Calculated properties

Formula & Method & Remark & Energy of substitutional Ga relative to the lowest-energy Ga configuration there [eV] & Relative energy of the substitutional Ga–vacancy pair on Cu sites, referenced to the most stable Ga state there [eV] \\
\hline
diffusion of Ga within the plane of the Σ3 (111)/[1$\bar{1}$0] symmetric tilt GB of FCC Cu & RPBE & the same calculation in r2SCAN missed its lab check & 0.00 & 0.89 \\